Simulation summary

formula  symmetry  functional  spectral width of the hyperbolic regime [eV]  average interband ε₂ between 800 and 2500 nm
Ca6In5Bi  Cmmm  DFT-r2SCAN  0.00  43
Ca8IrGa2  C2/m  DFT-r2SCAN  0.00  26